DFT results

When intermetallic BaZn2AlSn [#107] is calculated with rMS-RPBEl, the mean density of states in a window of roughly ±0.2 eV centred on EF is 0.339 states/eV per atom.
We ran r2SCAN on the (100) intermetallic YScCu surface [#129] (11.1 Å thick) and found that its mean density of states in a window of roughly ±0.2 eV centred on EF is 1.070 states/eV per atom.
We ran SevenNet-0 (machine-learned potential) on a H_O center (site 3 of 4) in CaAl2O4 (monocalcium aluminate) [#11] (1 out of 16) and found that its energy of substitution is 5.85 eV.
We ran PBEsol on a neutral V vacancy (next to 4 Ta and 4 V) in TaV2Ru [F-43m] (32-atom cell, from the pure elements) and found that its defect formation energy is 1.99 eV.